Calculations on rock salt GaN with Sr on 4.17% of the cation sites and Si on 4.17% of the cation sites (stress-free, one quasi-random Ga44Sr2Si2N48 cell) with HSE06 on r2SCAN+rVV10 geometries (remark: not checked against measurements) yield a VBM relative to wurtzite, aligned at the anions of 0.04 eV and a CBM offset from the wurtzite phase with alignment at the anions of -1.29 eV.
With HSE06 on r2SCAN+rVV10 geometries, we obtain for zincblende Al0.67Sc0.33N with 4.17% of the cations replaced by Si and 4.17% of the anions by C (zero external stress, random alloy modelled by one Al30Sc16Si2C2N46 SQS) (remark: not checked against measurements) a VBM relative to wurtzite, aligned at the anions of -0.40 eV and a CBM offset from the wurtzite phase with alignment at the anions of -0.51 eV.
Calculations on NaCl-type AlN with 12.5% Mg and 12.5% Hf substitution on the cation sublattice (zero external stress, random alloy modelled by one Al36Mg6Hf6N48 SQS) with HSE06 on r2SCAN+rVV10 geometries (remark: not checked against measurements) yield a VBM relative to wurtzite, aligned at the anions of 0.72 eV and a CBM offset from the wurtzite phase with alignment at the anions of -0.89 eV.
Calculations on rock salt Al0.67Sc0.33N with As on 2.08% of the anion sites (zero external stress, random alloy modelled by one Al32Sc16N47As SQS) with HSE06 on r2SCAN+rVV10 geometries (remark: not checked against measurements) yield a VBM relative to wurtzite, aligned at the anions of 0.68 eV and a CBM offset from the wurtzite phase with alignment at the anions of -0.71 eV.
Calculations on Sr/Ge co-doped zinc-blende GaN (8.33% Sr and 8.33% Ge, as fractions of cation sites) (zero external stress, random alloy modelled by one Ga40Sr4Ge4N48 SQS) with HSE06 on r2SCAN+rVV10 geometries (remark: not checked against measurements) yield a VBM relative to wurtzite, aligned at the anions of 0.10 eV and a CBM offset from the wurtzite phase with alignment at the anions of -0.10 eV.
With HSE06 on r2SCAN+rVV10 geometries, we obtain for Li-In co-doped h-BN-like ZnO (25% Li, 25% In of cation sites), constrained to be planar (zero external stress, random alloy modelled by one Zn24Li12In12O48 SQS) (remark: not checked against measurements) a VBM relative to wurtzite, aligned at the anions of 0.32 eV and a CBM offset from the wurtzite phase with alignment at the anions of 0.09 eV.